Computed values

Calculations on an O atom (bonded to 2 In and 1 Zn at 1.88 to 2.09 Å) in amorphous In-Ga-Zn-O (In:Ga:Zn = 2:1:3) (no defects, quench #7) with r2SCAN meta-GGA (remark: such values missed their lab check; a learned potential made the glass) yield a C_Q(¹⁷O) of 4.35 MHz and an asymmetry parameter of the nuclear quadrupole interaction of 0.61.

With HSE06 on r2SCAN geometries, we obtain for an O atom (bonded to 1 In and 2 Ga at 1.82 to 2.17 Å) in amorphous In-Ga-Zn oxide (In:Ga:Zn = 2:3:1) (defect-free, quenched sample 6) (remark: such values missed their lab check; a learned potential made the glass) a C_Q(¹⁷O) of 5.09 MHz.

With HSE06 on r2SCAN geometries, we obtain for an O atom (bonded to 2 In and 2 Zn; 3.63 Å from the defect) at interstitial H (charge +1; as a hydroxyl; nearest metals Zn at 2.5 Å, In at 2.6 Å, In at 2.7 Å, In at 3.1 Å and Zn at 3.1 Å) in amorphous indium zinc oxide with an atomic In:Zn ratio of 2:1 (remark: such values missed their lab check; a learned potential made the glass; includes a lasting rearrangement of the glass; the sign means little, as η is near 1) a C_Q(¹⁷O) of 2.26 MHz.

Calculations on an O atom (bonded to 2 Ga and 1 Zn; 2.81 Å from the defect) at an O vacancy (charge +2; the missing O was bonded to 3 Ga; nearest metals Ga at 2.3 Å, Ga at 2.4 Å, Ga at 2.7 Å, Zn at 2.9 Å and Ga at 3.1 Å) in amorphous gallium zinc oxide with an atomic Ga:Zn ratio of 2:1 with r2SCAN meta-GGA (remark: such values missed their lab check; a learned potential made the glass; includes a lasting rearrangement of the glass; the sign means little, as η is near 1) yield a C_Q(¹⁷O) of -3.37 MHz and an asymmetry parameter of the nuclear quadrupole interaction of 1.